1. ThAu2Si2 in I4/mmm, (100) surface, 8.6 Å film: r2SCAN+SOC WF 4.42 eV
2. Mg2Ac4Ni2O11N in Pm, far pair: DFT-PBEsol total magnetization of the cell 2 μB, maximum site-projected spin moment 0.522 μB
3. Zr3Co2Ga4 in C2/m: BEEF-vdW (remark: doubtful: it includes the strain energy of another functional's geometry) ΔH_f -0.48 eV per atom
4. AuAsTe in C2/m, (100) surface, 5.9 Å film: DFT-r2SCAN average nearest-neighbor distance 2.614 Å, geometric slab thickness excluding atomic radii 3.842 Å, smallest interatomic separation 2.562 Å
5. body-centered cubic gold, (311) surface plane, 12.2 Å slab: DFT (LDA) density of states N(E) averaged over approximately E_F ± 0.2 eV 0.285 states/eV per atom
6. Zn4Hg8Se6TeS5 in #8: DFT-r2SCAN ΔH_f -0.39 eV per atom
7. Ga3NiSc3Ge2 in #189, (10-10) surface plane, 5.7 Å slab: DFT (LDA) density of states N(E) averaged over approximately E_F ± 0.2 eV 0.393 states/eV per atom
8. SnCl2 in C2/m, sheet, 1 layer: r2SCAN+rVV10 average nearest-neighbor distance 2.716 Å, height difference Δz between the highest and lowest atoms 3.318 Å, lattice parameter along the a axis 4.158 Å, b-axis length 22.70 Å
9. GaIn2P2As in #164, (10-10) surface plane, 9.9 Å slab: DFT-r2SCAN average nearest-neighbor distance 2.513 Å, geometric slab thickness excluding atomic radii 10.79 Å, smallest interatomic separation 2.214 Å
10. AlIn4N2As3 in #160, (11-20) surface plane, 7.8 Å slab: DFT-PBEsol electron affinity 4.55 eV
11. Mg2CuAs2O8 in P-1, (001) surface, 18.6 Å film: HISS electron affinity 4.43 eV
12. CuRh9Mn2 in #123, neutral point defect Cu_Mn, 48-site supercell, all Δμ = 0 relative to the elemental phases: DFT-r2SCAN E_form 1.20 eV
13. Pb2Cd5Te7 in P1, neutral Te vacancy (site 1 of 7), 28-atom cell, from the pure elements: DFT-PBEsol E_form 2.26 eV
14. V2Fe3Al, (101) film, about 11 Å thick ({310} on the underlying cubic axes): DFT-PBEsol lattice parameter along the a axis 2.834 Å, b-axis length 8.937 Å, average nearest-neighbor distance 2.349 Å, height difference Δz between the highest and lowest atoms 9.693 Å
15. H3GaNF3 in #5: DD-r2SCANH theoretical largest eigenvalue gap in the neighborhood of the Fermi level 10.81 eV, theoretical HOMO-LUMO energy gap ΔE_HL 10.81 eV
16. Al3InPAs3 in #160, (11-20) surface plane, 6.1 Å slab: DFT (LDA) VBM depth below vacuum 5.47 eV
17. ZrHfN2O in #107, (100) surface plane, 4.0 Å slab: TM VBM depth below vacuum 5.01 eV
18. HgCdMg2Se4 in #1, point defect Al_Hg, site fraction 1/4: DFT (LDA) theoretical largest eigenvalue gap in the neighborhood of the Fermi level 0.961 eV, theoretical HOMO-LUMO energy gap ΔE_HL 0.000 eV
19. Ga2Ru2La in #139, point defect Pd_Ru, site fraction 1/10: DFT-r2SCAN lattice parameter along the a axis 4.444 Å, unit-cell edge length c 9.544 Å, mean distance between the dopant and its 4 nearest neighbours 2.517 Å, ΔV/V (per-atom volumes) 0.111 %
20. γ-indium(II) selenide in #160, point defect Nb_Se (site 1 of 2), site fraction 1/14: BEEF-vdW total magnetization of the cell 1 μB, maximum site-projected spin moment 0.900 μB
21. ZnCdS2 in #8, point defect Ga_Cd (site 1 of 2), site fraction 1/8: DFT (LDA) (remark: doubtful: it includes the strain energy of another functional's geometry) substitution energy 1.01 eV
22. GaZrSe in #129, (100) surface plane, 7.3 Å slab: DFT-HSE06 (remark: doubtful) density of states N(E) averaged over approximately E_F ± 0.2 eV 0.369 states/eV per atom
23. Ir2Fe in #12: DFT-PBEsol (remark: not the ground state) speed of sound (longitudinal, polycrystalline) 5.181 km s⁻¹, aggregate shear-wave velocity V_S 2.936 km s⁻¹, θ_D from elastic constants 413.1 K
24. CdS in R3m, (11-20) surface, 8.2 Å film: DFT-HSE06 surface formation energy 0.38 J/m²
25. WV2, (10-10) surface slab, t_film ≈ 11 Å, surface ∥ parent {211}_cubic, outermost V → Nb: DFT-PBEsol WF 3.68 eV
26. NiCo4Si10 in #139, point defect Mn_Co (site 1 of 2), doped with 25% manganese: PBEsol+DMFT long-time d-shell moment in the paramagnet (maximum over sites) 1.703 μB, maximum short-time (τ = 0) d-shell moment 2.327 μB
27. MAX-phase GaTi2N, vanadium at the gallium position, site fraction 1/8: PBEsol+DMFT long-time d-shell moment in the paramagnet (maximum over sites) 2.018 μB, maximum short-time (τ = 0) d-shell moment 2.651 μB
28. KNa2NiO2 in I4/mmm, Mn substituting for Ni, 1 in 5: HISS total magnetization of the cell 8 μB, maximum site-projected spin moment 3.478 μB
29. Ti6C5O in C2/m: DFT-r2SCAN ΔH_f -1.40 eV per atom
30. Cd3Hg2Se2Te3 in Cm, Bi substituting for Te (next to 4 Cd), 1 in 9: DFT-r2SCAN lattice parameter along the a axis 7.822 Å, b-axis length 4.520 Å, unit-cell edge length c 18.81 Å, mean distance between the dopant and its 4 nearest neighbours 2.833 Å, ΔV/V (per-atom volumes) 0.266 %
31. Sc2Cu2Bi in P4/mbm, neutral Sc-on-Bi antisite, 30-atom cell, from the pure elements: DFT (LDA) (remark: doubtful: it includes the strain energy of another functional's geometry) E_form 0.89 eV
32. kotulskite (palladium monotelluride): OFR2 density of states N(E) averaged over approximately E_F ± 0.4 eV 0.540 states/eV per atom